First-principles data

compound	space group	theory	magnetic moment per atom [μB per atom]
orthorhombic FeCoAu	Pmm2, orthorhombic	r²SCAN	1.63